{"formula": "HgTe", "sg": "F-43m", "case": "(110) surface, 9.2 Å film", "xc": "GGA-PBE", "remark": "doubtful: it includes the strain energy of another functional's geometry", "specific surface energy [J m-2]": 0.11}
{"formula": "rhombohedral Ru4Ge3Si", "sg": "R3, rhombohedral", "case": "Bi atom occupying a Si lattice site (Bi_Si), 1 of 4 replaced", "xc": "GGA-PBE", "theoretical HOMO-LUMO energy gap ΔEHL [eV]": 0.000}
{"formula": "orthorhombic Mg3NP", "sg": "Pnma, orthorhombic", "case": "(100) surface plane, 5.9 Å thick layer", "xc": "GGA-PBE", "E_vac − E_VBM [eV]": 3.96}
{"formula": "trigonal SnGeSi4", "sg": "P3m1, trigonal", "case": "(11-20) surface plane, 6.1 Å slab, dangling bonds saturated with H", "xc": "r²SCAN", "distance between the slab's top and bottom atomic planes, not counting H [Å]": 4.265, "smallest separation between two non-hydrogen atoms [Å]": 2.343}
{"formula": "orthorhombic Zn2CdS2Se", "sg": "Imm2, orthorhombic", "case": "(100) surface plane, 5.9 Å thick layer", "xc": "GGA-PBEsol", "mean NN distance [Å]": 2.347, "vertical distance between the film's topmost and bottommost nuclei [Å]": 4.530, "closest atom–atom distance [Å]": 2.282}
{"formula": "trigonal MoTiSe2Te2", "sg": "P3m1, trigonal", "case": "Bi atom occupying a Te lattice site (Bi_Te) (next to 3 Ti), 1 of 8 replaced", "xc": "PET-OMat-S (machine-learned potential)", "remark": "doubtful: it includes the strain energy of another functional's geometry", "energy of substitution [eV]": 0.85}
{"formula": "rhombohedral Cu3InO2", "sg": "R-3m, rhombohedral", "case": "(0001) surface plane, 13.1 Å thick layer", "xc": "GGA-PBE", "theoretical energy gap [eV]": 0.46}
{"formula": "monoclinic BiSbSe2Te", "sg": "Cm, monoclinic", "xc": "PBE+D3(BJ)", "volume [Å^3/atom]": 29.0}
{"formula": "orthorhombic cobalt ditelluride", "case": "(010) surface plane, 12.6 Å thick layer", "xc": "GGA-PBE", "remark": "doubtful", "net magnetization [μB/atom]": 0.00}
{"formula": "trigonal NbTaN", "sg": "P31m, trigonal", "case": "neutral O in an interstitial position (O_i), relative to the pure elements, supercell of 27 atoms", "xc": "r²SCAN", "formation energy E_f [eV]": -1.62}
{"formula": "trigonal MoNbSe3S", "sg": "P3m1, trigonal", "xc": "DFT-LDA", "electronic density of states near the Fermi level (within about 0.4 eV) [states/eV per atom]": 0.406}
{"formula": "tetragonal SnMg2SiN4", "sg": "I-4, tetragonal", "case": "neutral antisite Sn on the Si sublattice (Sn_Si), relative to the pure elements, supercell of 40 atoms", "xc": "PBE+D3(BJ)", "remark": "doubtful: it includes the strain energy of another functional's geometry", "formation energy E_f [eV]": 3.68}
{"formula": "HfZrO4", "sg": "P21/c", "case": "(001) surface, 8.0 Å film", "xc": "HSE03", "E_vac − E_VBM [eV]": 7.24}
{"formula": "montroydite (mercury monoxide)", "case": "P atom occupying an O lattice site (P_O), 1 of 16 replaced", "xc": "r²SCAN+D4", "remark": "doubtful: it includes the strain energy of another functional's geometry", "energy of substitution [eV]": 2.09}
{"formula": "SnPS3", "sg": "R-3", "case": "sheet, 1 layer", "xc": "rev-vdW-DF2", "theoretical energy gap [eV]": 1.70}
{"formula": "rhombohedral Co4Sb3AsS4", "sg": "R3, rhombohedral", "xc": "MS2", "remark": "doubtful: it includes the strain energy of another functional's geometry", "formation enthalpy [eV per atom]": -0.50}
{"formula": "wurtzite aluminium nitride", "xc": "r²SCAN", "theoretical minimum direct energy gap [eV]": 4.796, "lab value": "band gap = 6.0 eV (hexagonal)"}
{"formula": "Fe3CoB4", "sg": "Pm", "xc": "GGA-PBE", "formation enthalpy [eV per atom]": -0.37}
{"formula": "AuSn4", "sg": "C2/c", "case": "neutral O interstitial, 30-atom cell, Au-rich", "xc": "SCAN", "remark": "doubtful: it includes the strain energy of another functional's geometry", "formation energy E_f [eV]": -2.14}
{"formula": "monoclinic Bi2Sb2STe5", "sg": "Pm, monoclinic", "case": "atomically thin sheet, thickness of 3 layers", "xc": "PBE+D3(BJ)", "remark": "doubtful", "EA [eV]": 4.89}
{"formula": "trigonal tellurium", "case": "(10-11) surface plane, 17.9 Å thick layer", "xc": "GGA-PBEsol", "specific surface energy [J m-2]": 0.62}
{"formula": "rhombohedral lunar caustic", "sg": "R3c, rhombohedral", "case": "Cd atom occupying an Ag lattice site (Cd_Ag), x_Cd = 25%", "xc": "GGA-PBE", "remark": "doubtful", "total spin magnetic moment of the cell [Bohr magnetons]": 0.174, "maximum local spin moment [Bohr magnetons]": 0.025}
{"formula": "Mo2Se3S", "case": "atomically thin sheet", "xc": "GGA-PBE", "remark": "doubtful", "EA [eV]": 3.62}
{"formula": "trigonal trimagnesium diphosphide", "sg": "P-3m1, trigonal", "case": "(11-20) surface plane, 8.3 Å thick layer", "xc": "GGA-PBEsol", "E_vac − E_VBM [eV]": 4.37}
{"formula": "monoclinic ZnCdCl4", "sg": "C2/m, monoclinic", "case": "atomically thin sheet, thickness of 2 layers", "xc": "PBE+D3(BJ)", "E_vac − E_VBM [eV]": 7.82}
{"formula": "monoclinic SnTiS2Se2", "sg": "P2/m, monoclinic", "case": "atomically thin sheet, thickness of 2 layers", "xc": "RPBE", "E_vac − EF [eV]": 5.86}
{"formula": "cubic barium zirconium oxide", "case": "Bi atom occupying a Zr lattice site (Bi_Zr), 1 of 8 replaced", "xc": "SCAN", "remark": "doubtful", "total spin magnetic moment of the cell [Bohr magnetons]": 0.412, "maximum local spin moment [Bohr magnetons]": 0.095}
{"formula": "rock-salt BaS", "sg": "Fm-3m", "case": "(110) surface, 11.2 Å film", "xc": "HSE", "theoretical minimum direct energy gap [eV]": 2.501, "lab value": "bulk BaS (NaCl structure, Fm-3m): smallest direct gap = 3.94 eV (2 K, at X)"}
{"formula": "rutile TiO2", "sg": "P42/mnm", "case": "(101) surface, 10.0 Å film", "xc": "Buckingham (force field)", "specific surface energy [J m-2]": 1.85, "lab value": "TiO2 (rutile, P42/mnm): mean surface energy = 2.2 J/m² (surface enthalpy)"}
{"formula": "orthorhombic Nb3Ti2CN4", "sg": "Immm, orthorhombic", "case": "(010) surface plane, 6.5 Å thick layer", "xc": "GGA-PBEsol", "mean NN distance [Å]": 2.089, "vertical distance between the film's topmost and bottommost nuclei [Å]": 4.547, "closest atom–atom distance [Å]": 1.993}
{"formula": "orthorhombic Al2InP3", "sg": "Imm2, orthorhombic", "case": "neutral P vacancy (V_P) (next to 3 Al and 1 In), relative to the pure elements, supercell of 30 atoms", "xc": "RPBE", "remark": "doubtful: it includes the strain energy of another functional's geometry", "formation energy E_f [eV]": 3.50}
{"formula": "trigonal ZnMnOS", "sg": "P3m1, trigonal", "xc": "GGA-PBE", "maximum local spin moment [Bohr magnetons]": 4.325}